Simulation summary

According to vdW-DF3-opt1, La$_5$ZnPb$_3$ in P6$_3$/mcm has a formation energy of -0.57 eV atom⁻¹.